First-principles data

orthorhombic ordered Al0.5In0.5Pt (Cmcm), on the lattice of MgPt2In; r2SCAN; average distance from each atom to its closest neighbor 2.695 Å; Al-site bond length averaged over the 12 nearest neighbours 2.885 Å
tetragonal WRu3Al2 (P4/mmm), +2% biaxial strain in the (100) plane, other dimensions held; r2SCAN; average distance from each atom to its closest neighbor 2.627 Å; d_min(Al–first shell) 2.591 Å; largest Al–ligand distance in the first coordination shell 3.209 Å
rutile tungsten(IV) oxide (P42/mnm), +1% biaxial strain in the (100) plane, other dimensions held; r2SCAN; average distance from each atom to its closest neighbor 1.978 Å; d_min(W–first shell) 1.978 Å; largest W–ligand distance in the first coordination shell 2.056 Å
orthorhombic ordered Cd0.25Hg0.75Te (Amm2), +5.4% shear strain between [001] and [100]; r2SCAN; average distance from each atom to its closest neighbor 2.834 Å; d_min(Cd–first shell) 2.827 Å; largest Cd–ligand distance in the first coordination shell 2.856 Å
zinc-blende Si0.5Ge0.5, +2.25% uniaxial strain along [110], other dimensions held; r2SCAN; average distance from each atom to its closest neighbor 2.409 Å; d_min(Si–first shell) 2.409 Å; largest Si–ligand distance in the first coordination shell 2.428 Å
monoclinic Ba2Ag5LaSe5S (Cm), +1% biaxial strain in the (010) plane, other dimensions held; r2SCAN; average distance from each atom to its closest neighbor 2.752 Å; d_min(Ba–first shell) 3.308 Å; largest Ba–ligand distance in the first coordination shell 3.399 Å
CuBS2 (I-42d), +3% biaxial strain in the (110) plane, other dimensions held; r2SCAN; average distance from each atom to its closest neighbor 2.053 Å; d_min(B–first shell) 1.974 Å; largest B–ligand distance in the first coordination shell 1.996 Å
Eu2PdCuP2 (P-6m2), on the lattice of Ca2PdCuP2; PBEsol; average distance from each atom to its closest neighbor 2.565 Å; Eu-site bond length averaged over the 12 nearest neighbours 3.072 Å